{"compound": "RuIrO₄", "space_group": "Cmmm, #65", "system": "under biaxial strain of -2.4% in the (010) plane, other dimensions fixed", "method": "r2SCAN meta-GGA", "remark": "doubtful", "minimum first-shell distance around Ir [Å]": 1.955}